crystal; space group; theory; remark; E_f [eV per atom]
Sn2GeSi2; R-3m; TM; -; 0.15
trigonal Ti₂Sn₃S₁₀; P3̄m1, No. 164; HSE06+D3(BJ); -; -0.98
Ta4InGeN2; P-6m2; HSE06 hybrid DFT; doubtful: it includes the strain energy of another functional's geometry; -0.53
tetragonal Ca₃AsClBr₂; P4/mmm, No. 123; MS2; -; -1.99
monoclinic SrCu₂SiSe₂Te₂; C2, No. 5; HSE06 hybrid DFT; -; -0.72
cubic TaV₃Pt₄Al₄; P4̄3m, No. 215; PET-OMat-S (machine-learned potential); -; -0.58
tetragonal Al₃PAs₂; I4̄m2, No. 119; RPA@r2SCAN; -; -0.71
rhombohedral SrCaNCl; R3̄m, No. 166; PET-MAD-S 1.6 (machine-learned potential); -; -1.75
triclinic Na₂HPS₄; P1, No. 1; r2SCAN meta-GGA; -; -0.78
cubic MgCd₃Se₄; P4̄3m, No. 215; SCAN; doubtful: it includes the strain energy of another functional's geometry; -0.88
tetragonal Mg₂SnSiP₄; I4̄, No. 82; r2SCAN meta-GGA; -; -0.46
trigonal Cd₂HgZn₃Te₆; P3m1, No. 156; MACE-MPA-0+D3(BJ) (machine-learned potential); -; -0.31
SrCaAg2Au2Si4; C222; DFT-LDA; -; -0.49
triclinic InSe₃; P1, No. 1; rVV10; -; -0.24
tetragonal Rb₂N₃I; P4/mbm, No. 127; SevenNet-l3i5 (machine-learned potential); -; -0.68
tetragonal CdGa₂Se₄; P4̄2m, No. 111; DFT (PBEsol); -; -0.57